When tetragonal Fe2Sr2OS2Cl2 (I4/mmm, tetragonal) is calculated with PBEsol, the enthalpy of formation is -1.43 eV/atom. When rhombohedral ordered CdS0.2Te0.8 (R3m, rhombohedral) is calculated with PBEsol, the enthalpy of formation is -0.40 eV/atom. When tetragonal TaSrNO2 (P4mm, tetragonal) is calculated with PBEsol, the enthalpy of formation is -2.47 eV/atom. We ran PBEsol on rhombohedral NaO3At (R3c, rhombohedral) and found that its enthalpy of formation is -1.01 eV/atom. We ran MACE-MPA-0 (machine-learned potential) on tetragonal AlCuSrSi2 (I-4m2, tetragonal) and found that its enthalpy of formation is -0.36 eV/atom. We ran r2SCAN-L on cubic AuMgSb (F-43m, cubic) and found that its enthalpy of formation is -0.39 eV/atom. We ran PBEsol on monoclinic Ga2SbB2P5 (Cm, monoclinic) and found that its enthalpy of formation is -0.07 eV/atom. When orthorhombic LaSi3 (Pmmn, orthorhombic) is calculated with HSE06, the enthalpy of formation is -0.26 eV/atom. We ran BEEF-vdW on PtSn2S5Se (P3m1) (remark: doubtful: it relaxed to a cell whose proportions differ from the given one's by over 8%) and found that its enthalpy of formation is -0.41 eV/atom. When triclinic ordered Zn0.5Hg0.5InF5 (P-1, triclinic) is calculated with HSE06 (remark: doubtful: it includes the strain energy of another functional's geometry), the enthalpy of formation is -2.32 eV/atom. We ran r²SCAN on rhombohedral ordered Mg0.25Cd0.75Te0.75Se0.25 (R3m, rhombohedral) and found that its enthalpy of formation is -0.74 eV/atom. We ran PBEsol on Sc2GaAlN4 (P3m1) and found that its enthalpy of formation is -1.35 eV/atom. When rhombohedral ZnBeSeTe (R3m, rhombohedral) is calculated with PET-OMat-S (machine-learned potential), the enthalpy of formation is -0.57 eV/atom. When tetragonal Al3CuP2Se2 (P-4m2, tetragonal) is calculated with PET-OMat-S+D3(BJ) (machine-learned potential), the enthalpy of formation is -0.57 eV/atom. We ran HSE06 on La3AlO (Pm-3m) (remark: doubtful: it includes the strain energy of another functional's geometry) and found that its enthalpy of formation is -1.41 eV/atom. When BeMg3SeTeS2 (Cm) is calculated with PBEsol, the enthalpy of formation is -1.09 eV/atom.